crystal; system; theory; remark; ΔE_rxn (species adsorbed separately) [eV]
reaction between surface-bound RuCl4 and Al that leaves RuCl3 and AlCl adsorbed on a RuAl(110) surface terminated by both aluminum and ruthenium; -; rev-vdW-DF2; this method puts whole depositions too far uphill; -0.03
CHC(C)CH(O)CC* → CHC(C)CHO* + C2* on Ir(100); -; optB88-vdW//rev-vdW-DF2; not checked against measurements; -0.39
reaction Rh(EtCp)(cod)* → Rh(cyclo[C(CHCH3)CHCHCHCH])(cod)* + H* on Rh(100); cod: 1,5-cyclooctadiene; optB88-vdW//rev-vdW-DF2; "this method puts whole depositions too far uphill; an adsorbed state has a lower form, perhaps behind a barrier; an adsorbate's ring lies on the surface, and has nearly left its metal"; -1.89